DFT results

Calculations on copper dinitrate (P4₁2₁2, tetragonal) with r²SCAN+U+rVV10 yield a crystal density of 2.97 g/cm³ and an E_compound − E_competing phases of -71 meV atom⁻¹.